First-principles data

| formula | space group | case | functional | remark | result |
|---|---|---|---|---|---|
| NiAu4 | I4/m, No. 87 | - | HSE06 | doubtful: the average over energy may be far from the value at the Fermi level itself, and can even change the other way | DOS within ~0.4 eV of E_F 0.381 states/eV per atom |
| InTaSe4 | P2/c, No. 13 | uniaxial strain ∥ [100]: +1% | MS2 | - | DOS within ~0.4 eV of E_F 0.147 states/eV per atom |
| Hf6CNO | P312, No. 149 | - | r2SCAN | - | DOS within ~0.4 eV of E_F 0.636 states/eV per atom; ω_max(Γ) of the simulation cell 601.8 1/cm; mixing energy relative to Hf6N2O and Hf6C2O in the P-31m structure -1.621 meV atom⁻¹ |
| Zr4TiVN6 | P3m1 | - | r2SCAN | - | DOS within ~0.4 eV of E_F 0.442 states/eV per atom |